Crystal, Symmetry, System, Theory, Hole mass (harmonic mean over directions) [m_e], observed
cubic Tl3TaO4, No. 217, -, DFT-PBEsol, 1.408, -
hawleyite (CdS), -, at 6 GPa, SCAN, 0.339, "CdS (wurtzite, zincblende) at ambient pressure: hole mass = 0.8 m_e (300 K)"